Calculated properties

Q: What does r²SCAN give for Mg2YLuAu4Zn4 [P2/c] (2 + 2 superlattice)?
A: The average distance from Y to its 14 nearest neighbors is 3.160 Å and the average distance from Lu to its 14 nearest neighbors is 3.144 Å.